DFT results

Task: estimate the HSE06 result for a vanadium-on-Zn substitution in ordered ZnSe0.25S0.75 in P-43m (an ordered alloy) (remark: this method missed its lab check on levels).
Answer: zero-phonon line for hole capture in charge state 0 1.62 eV, lattice relaxation energy for hole capture by the 0 charge state 0.45 eV, average phonon energy ⟨ħω⟩ for hole trapping at a defect of charge 0 33 meV, lower bound on the HR factor for hole capture at charge 0 13.7, classical energy barrier for hole capture by multiphonon emission at charge 0 0.76 eV and free-to-bound emission peak (radiative hole capture, initial q = 0) 1.17 eV

Q: What does HSE06 give for Ir on Sc's site in cubic Sc2O3 in Ia-3 (on the 8a site with 6 O neighbours at a mean 2.12 Å)?
A: The ZPL position for electron capture by a center of charge +1 is 3.29 eV, the relaxation energy for electron capture in charge state +1 is 0.94 eV, the ⟨ħω⟩ (e⁻ capture, initial q = +1) is 79 meV, the lower limit of the Huang-Rhys parameter for electron capture at q = +1 is 11.9, the classical energy barrier to non-radiative electron capture by the defect in charge state +1 is 1.47 eV and the emission maximum assuming radiative electron capture by a center of charge +1 is 2.35 eV.

Task: estimate the r²SCAN+rVV10 with HSE06 band edges result for interstitial W in rock-salt PbSe in Fm-3m (remark: a lower state may be missing; this method missed its lab check on levels).
Answer: zero-phonon line for hole capture in charge state +3 0.55 eV, lattice relaxation energy for hole capture by the +3 charge state 0.26 eV, average phonon energy ⟨ħω⟩ for hole trapping at a defect of charge +3 16 meV, lower bound on the HR factor for hole capture at charge +3 16.3, classical energy barrier for hole capture by multiphonon emission at charge +3 0.08 eV and emission FWHM at 300 K for hole capture in charge state +3 0.28 eV

Q: What does r²SCAN+rVV10 with HSE06 band edges give for interstitial Mg in Al4Sb3As in P-43m (an ordered alloy) (remark: a lower state may be missing; the guest may have taken a host atom's site)?
A: The zero-phonon line for hole capture in charge state 0 is 0.94 eV, the lattice relaxation energy for hole capture by the 0 charge state is 0.31 eV and the emission FWHM at 300 K for hole capture in charge state 0 is 0.30 eV.